Computed values

formula & space group & case & functional & remark & result \\
\hline
Ba$_{2}$PtCuBiSb & P3m1 & (2,2) superlattice & r2SCAN & - & E$_{form}$ -0.88 eV/atom \\
CoRuCuAl$_{2}$ & Pmn2$_{1}$ & (2,2) superlattice & PET-OMat-S (machine-learned potential) & - & K$_{0}$ 166 GPa \\
SnGeO4 & I-4m2 & - & SevenNet-l3i5 (machine-learned potential) & - & E$_{form}$ -1.51 eV/atom \\
Fe$_{2}$PtPdSiGe & P4mm & (1,1) superlattice & PBEsol & - & total magnetic moment per atom 0.61 μ_B/atom \\
RbGdSeS & P2/m & - & MACE-MPA-0 (machine-learned potential) & - & average volume per atom 30.4 Å^3/atom \\
Ti$_{2}$W$_{2}$Co$_{2}$CuAg & Pm & (1,1) superlattice & BEEF-vdW & doubtful: it includes the strain energy of another functional's geometry & E$_{form}$ 0.16 eV/atom \\
ordered MnAl$_{0.5}$In$_{0.5}$ & P4/mmm & - & PBEsol & - & D(E) averaged from about 0.4 eV below to about 0.4 eV above E$_{F}$ 0.611 states/eV per atom; spin polarization around the Fermi energy -38.18 %; highest spin moment of any atom 2.576 μB; MAE per atom (> 0 for easy axis) 0.226 meV per atom; K$_{MCA}$ (> 0 for an easy axis) 2.481 MJ/m³; M$_{orb}$ for the most magnetic atomic species 0.021 μB \\
Ge4SeSTe2 & Pm & 1/1 SL & r2SCAN+rVV10 & - & D$_{calc}$ 5.178 g/cm3; average nearest-neighbor distance ⟨d$_{NN}$⟩ 2.573 Å; unit cell dimension a 6.646 Å; lattice constant b 3.916 Å; c lattice constant 8.340 Å; conventional unit cell angle β 104.0 deg \\
NbTiWCo & P4mm & - & r2SCAN & - & E$_{form}$ -0.04 eV/atom \\
CrIrCo & P2$_{1}$/m & - & PBEsol & - & E$_{form}$ -0.14 eV/atom \\
Nb2Mo5W5 & P2/m & 1 + 1 superlattice & r2SCAN & - & D$_{calc}$ 13.63 g/cm3; average nearest-neighbor distance ⟨d$_{NN}$⟩ 2.734 Å; unit cell dimension a 6.356 Å; lattice constant b 3.180 Å; c lattice constant 10.06 Å; conventional unit cell angle β 108.3 deg \\
Co$_{2}$AsTe$_{2}$ & - & atomically thin sheet, bilayer, parallel stacking, Te over Co & HISS+SOC & - & D(E) averaged from about 0.2 eV below to about 0.2 eV above E$_{F}$ 0.156 states/eV per atom \\